DFT results

r2SCAN gives trigonal MoTa4HfAs6 (space group P3m1) a net magnetic moment μ of 0.00 μ_B/atom.
r2SCANh gives chalcopyrite MgSiN2 a net magnetic moment μ of 0.00 μ_B/atom.
PBEsol gives InZr2C MAX phase a net magnetic moment μ of 0.00 μ_B/atom.
r2SCAN+rVV10 gives half-Heusler IrNbGe (space group F-43m) a net magnetic moment μ of 0.00 μ_B/atom.
r2SCAN gives rhombohedral Al3InSbAs3 (space group R3m) a net magnetic moment μ of 0.00 μ_B/atom.
r2SCAN predicts that Sn6SiO8 (space group F-43m) has a net magnetic moment μ of 0.00 μ_B/atom.
r2SCANh gives cubic Na3As (space group Fm-3m) a net magnetic moment μ of 0.00 μ_B/atom.
HSE06 gives cubic ordered Hg0.125Zn0.875Te (space group F-43m) a net magnetic moment μ of 0.00 μ_B/atom.
r2SCANh gives orthorhombic Sn2Bi2O7 (space group P2_12_12_1) a net magnetic moment μ of 0.00 μ_B/atom.
HSE06 predicts that orthorhombic ordered In0.2Al0.8N (space group Pna2_1) has a net magnetic moment μ of 0.00 μ_B/atom.
r2SCAN gives tetragonal InZn2AgS4 (space group I-42m) a net magnetic moment μ of 0.00 μ_B/atom.
r2SCAN gives TmOs2 (space group P63/mmc) (remark: 4f moments left out) a net magnetic moment μ of 0.00 μ_B/atom.